Calculated properties

At the rev-vdW-DF2 level, an ordered monolayer of the thiol C6H6S (R-SH → RS* + ½ H2, R = phenyl) on clean Pt(111) (areal density 3.75 nm⁻², 1-molecule supercell) shows an average number of bonds between adsorbate and surface, Nb of 3 per molecule and an average length of the bonds between the molecule's sulfur and surface platinum of 2.51 Å.